transition-state theory on ωB97M-V//r²SCAN+rVV10 run on a-SiO2 with a surface OH coverage of 4.1 per nm², reaction O-H* + RuCp2 → O-Ru(C5H5)* + CpH (RuCp2 = bis(cyclopentadienyl)ruthenium), 1.45 nm² surface unit cell, gas-phase pressure of 10 Pa (remark: not checked against measurements; includes a surface proton's move; one patch of a glass that a learned potential made; the reference surface relaxed to a lower form; the slab has a lower form) finished: Arrhenius activation energy of desorption of the gaseous product (250 °C) = 0.82 eV, log10 of the rate constant of desorption of the gaseous product in s⁻¹ (250 °C) = 10.1
transition-state theory on HSE06-D3(BJ)//r²SCAN+rVV10 run on a-Ta2O5 with a surface OH coverage of 4.7 per nm², reaction [C2H3O2]H* + HfCl4 → [C2H3O2]HfCl3* + HCl at a full inhibitor layer of acetic acid (bound by AcOH + OH* → C2H3O2* + H2O; 3.9 per nm²), 1.27 nm² surface unit cell, gas-phase pressure of 10 Pa (remark: not checked against measurements; one patch of a glass that a learned potential made; the slab has a lower form; with estimated vibrations) finished: Arrhenius activation energy of desorption of the gaseous product (250 °C) = 0.27 eV, log10 of the rate constant of desorption of the gaseous product in s⁻¹ (250 °C) = 12.4
transition-state theory on HSE06-D3(BJ)//r²SCAN+rVV10 run on Cu2O(100) slab with 5.6 bridge-bonded OH per nm² (native Cu oxide model), reaction C3H9OSi* + H* → C3H10OSi at a full inhibitor layer of (dimethylamino)trimethylsilane (bound by SiMe3(NMe2) + H* → SiC3H9* + C2H7N; 2.8 per nm²), surface cell area 1.43 nm² (remark: r2SCAN+rVV10 missed its lab check on layers' densities and losses; with estimated vibrations) finished: Arrhenius activation energy of desorption of the gaseous product (250 °C) = 1.46 eV, log10 of the rate constant of desorption of the gaseous product in s⁻¹ (250 °C) = 4.1
transition-state theory on rev-vdW-DF2//r²SCAN+rVV10 run on amorphous TiO2 with 4.1 OH per nm², reaction [C6H5N]H* + Ru(EtCp)2 → [C6H5N]Ru(EtCp)* + EtCpH (Ru(EtCp)2 = bis(ethylcyclopentadienyl)ruthenium) at a full inhibitor layer of aniline (bound by aniline + OH* → C6H6N* + H2O; 2.7 per nm²), 1.46 nm² cell, gas at 10 Pa (remark: not checked against measurements; one patch of a glass that a learned potential made; the separated products may be too high; with estimated vibrations) finished: Arrhenius activation energy of desorption of the gaseous product (250 °C) = 0.70 eV, log10 of the rate constant of desorption of the gaseous product in s⁻¹ (250 °C) = 11.6